Within r2SCAN on HSE06 geometries, a Fe substitutional on Ge (FeGe) in rutile GeO2 (charge +1, spin 3/2, about D2h symmetry, nucleus: Ge with 6 O at 1.86 to 1.90 Å, 2.89 Å from the atom with the most spin, mean of 2 alike) is found to have a C_Q(⁷³Ge) of 13.0 MHz and a Voronoi atomic spin population ρ of 0.007 electrons.